Computed values

| formula | case | theory | WBI of the Cu–N bond to the ligand's amino group | Cu–O_w Wiberg bond index (min) | highest Wiberg bond index (WBI) between Cu and a coordinated water molecule |
|---|---|---|---|---|---|
| [Cu(CH5N)(H2O)5]²⁺(aq) | octahedral, doublet, ligand bound by 1 amine N; ligand, in any protonation state: methylamine | ωB97M-V/SMD//B3LYP-D4 with no outer waters | 0.31 | 0.07 | 0.17 |